Simulation summary

DFT (r2SCAN) run on hexagonal LaY3 [P-6m2, no. 187], on the lattice of LaSc3 finished: resistivity–mean free path product in the basal plane = 14.79 10⁻¹⁶ Ω m², ρλ product along [001] = 9.850 10⁻¹⁶ Ω m²
DFT (PBEsol) run on rhombohedral WVC2 [R-3m, no. 166], on the lattice of WTiC2 finished: resistivity–mean free path product in the basal plane = 5.851 10⁻¹⁶ Ω m², ρλ product along [001] = 6.210 10⁻¹⁶ Ω m²
GAM run on tetragonal CaPdAuAg [I-4m2, no. 119] finished: resistivity–mean free path product in the basal plane = 15.86 10⁻¹⁶ Ω m², ρλ product along [001] = 12.02 10⁻¹⁶ Ω m²
DFT (PBEsol) run on hexagonal HfScB4 [P6/mmm, no. 191] finished: resistivity–mean free path product in the basal plane = 11.47 10⁻¹⁶ Ω m², ρλ product along [001] = 12.78 10⁻¹⁶ Ω m², ν_VRH = 0.123, aggregate compressional wave velocity V_P = 8.407 km s⁻¹, transverse elastic wave velocity in the polycrystal = 5.511 km s⁻¹, Debye temperature from elastic constants = 840.5 K
DFT (r2SCAN) run on hexagonal ScAgGa [P-6m2, no. 187] finished: resistivity–mean free path product in the basal plane = 16.53 10⁻¹⁶ Ω m², ρλ product along [001] = 6.473 10⁻¹⁶ Ω m²
DFT (PBEsol) run on tetragonal Zr4RuRh [P4/mmm, no. 123] finished: resistivity–mean free path product in the basal plane = 10.64 10⁻¹⁶ Ω m², ρλ product along [001] = 23.42 10⁻¹⁶ Ω m², ν_VRH = 0.310, aggregate compressional wave velocity V_P = 5.252 km s⁻¹, transverse elastic wave velocity in the polycrystal = 2.755 km s⁻¹, Debye temperature from elastic constants = 346.6 K
DFT (PBEsol) run on tetragonal Sc2HfZnN [P4/mmm, no. 123] finished: resistivity–mean free path product in the basal plane = 23.69 10⁻¹⁶ Ω m², ρλ product along [001] = 15.16 10⁻¹⁶ Ω m², ν_VRH = 0.201, aggregate compressional wave velocity V_P = 6.096 km s⁻¹, transverse elastic wave velocity in the polycrystal = 3.728 km s⁻¹, Debye temperature from elastic constants = 483.0 K
optB88-vdW run on Pd [Fm-3m], +1.6% uniaxial strain along [111] finished: resistivity–mean free path product in the basal plane = 4.155 10⁻¹⁶ Ω m², ρλ product along [001] = 4.972 10⁻¹⁶ Ω m², elastic strain energy = 1.902 meV atom⁻¹, applied uniaxial stress (σ > 0 for tension) = 2.580 GPa
DFT (r2SCAN) run on tetragonal AgSn [I41/amd, no. 141] finished: resistivity–mean free path product in the basal plane = 12.05 10⁻¹⁶ Ω m², ρλ product along [001] = 9.583 10⁻¹⁶ Ω m²
DFT (PBEsol) run on tetragonal RhNiSb [P4/nmm, no. 129] finished: resistivity–mean free path product in the basal plane = 27.89 10⁻¹⁶ Ω m², ρλ product along [001] = 39.17 10⁻¹⁶ Ω m², ν_VRH = 0.383, aggregate compressional wave velocity V_P = 4.889 km s⁻¹, transverse elastic wave velocity in the polycrystal = 2.129 km s⁻¹, Debye temperature from elastic constants = 290.0 K
DFT (PBEsol) run on rhombohedral RhNiSi4 [R-3m, no. 166] finished: resistivity–mean free path product in the basal plane = 16.62 10⁻¹⁶ Ω m², ρλ product along [001] = 19.92 10⁻¹⁶ Ω m², ν_VRH = 0.373, aggregate compressional wave velocity V_P = 6.535 km s⁻¹, transverse elastic wave velocity in the polycrystal = 2.943 km s⁻¹, Debye temperature from elastic constants = 410.4 K
DFT (PBEsol) run on tetragonal LaRu2Si2N [I4/mmm, no. 139] finished: resistivity–mean free path product in the basal plane = 27.26 10⁻¹⁶ Ω m², ρλ product along [001] = 32.90 10⁻¹⁶ Ω m², ν_VRH = 0.341, aggregate compressional wave velocity V_P = 6.118 km s⁻¹, transverse elastic wave velocity in the polycrystal = 3.003 km s⁻¹, Debye temperature from elastic constants = 400.2 K
r²SCAN+SOC run on tetragonal HfZn [P4/mmm, no. 123], on the lattice of TiZn finished: resistivity–mean free path product in the basal plane = 7.145 10⁻¹⁶ Ω m², ρλ product along [001] = 13.70 10⁻¹⁶ Ω m²
DFT (r2SCAN) run on tetragonal InLa2 [I4/mmm, no. 139] finished: resistivity–mean free path product in the basal plane = 11.57 10⁻¹⁶ Ω m², ρλ product along [001] = 15.80 10⁻¹⁶ Ω m²
DFT (r2SCAN) run on tetragonal Cu2AuIn [P4/mmm, no. 123] finished: resistivity–mean free path product in the basal plane = 8.404 10⁻¹⁶ Ω m², ρλ product along [001] = 8.483 10⁻¹⁶ Ω m²
DFT (r2SCAN) run on tetragonal Ti2GaSn [I-4m2, no. 119] finished: resistivity–mean free path product in the basal plane = 14.45 10⁻¹⁶ Ω m², ρλ product along [001] = 15.05 10⁻¹⁶ Ω m²
DFT (r2SCAN) run on tetragonal VNiGa [I4mm, no. 107], on the lattice of VRuGa finished: resistivity–mean free path product in the basal plane = 8.827 10⁻¹⁶ Ω m², ρλ product along [001] = 10.34 10⁻¹⁶ Ω m²
DFT (PBEsol) run on La2RuCu3 [R-3m] finished: resistivity–mean free path product in the basal plane = 12.06 10⁻¹⁶ Ω m², ρλ product along [001] = 18.84 10⁻¹⁶ Ω m², ν_VRH = 0.386, aggregate compressional wave velocity V_P = 3.974 km s⁻¹, transverse elastic wave velocity in the polycrystal = 1.712 km s⁻¹, Debye temperature from elastic constants = 222.3 K
DFT (r2SCAN) run on tetragonal IrPt3 [I4/mmm, no. 139] finished: resistivity–mean free path product in the basal plane = 4.582 10⁻¹⁶ Ω m², ρλ product along [001] = 6.101 10⁻¹⁶ Ω m²
DFT (r2SCAN) run on Hf2NbSi [P4/mmm], on the lattice of Hf2NbGa finished: resistivity–mean free path product in the basal plane = 10.40 10⁻¹⁶ Ω m²
SG4 run on hexagonal PtAu [P63/mmc, no. 194] finished: resistivity–mean free path product in the basal plane = 7.304 10⁻¹⁶ Ω m², ρλ product along [001] = 11.75 10⁻¹⁶ Ω m²
DFT (PBEsol) run on tetragonal BaCdTe2 [I-4m2, no. 119], on the lattice of BaCuTe2 finished: resistivity–mean free path product in the basal plane = 63.33 10⁻¹⁶ Ω m², ρλ product along [001] = 43.58 10⁻¹⁶ Ω m²
N12 run on tetragonal Ti2WPd [P4/mmm, no. 123] finished: resistivity–mean free path product in the basal plane = 9.481 10⁻¹⁶ Ω m², ρλ product along [001] = 18.41 10⁻¹⁶ Ω m²
DFT (PBEsol) run on tetragonal BaAgSn [P4/nmm, no. 129] finished: resistivity–mean free path product in the basal plane = 14.78 10⁻¹⁶ Ω m², ρλ product along [001] = 195.4 10⁻¹⁶ Ω m², ν_VRH = 0.293, aggregate compressional wave velocity V_P = 3.021 km s⁻¹, transverse elastic wave velocity in the polycrystal = 1.635 km s⁻¹, Debye temperature from elastic constants = 174.3 K